Simulation summary

Q: What does HSE06 give for a Si vacancy with added 2 H near the interface of SiO2 on the polar faces of 4H-SiC (3.2 Å into the 4H-SiC from interface 1, the Si face, (0001), of 4H-SiC against SiO2) (remark: one site in one model; shallow levels aren't counted; a broken-symmetry spin state)?
A: The stable charge with the Fermi level at the VBM of 4H-SiC is 0.00 e and the stable charge with the Fermi level at the CBM of 4H-SiC is -2 e.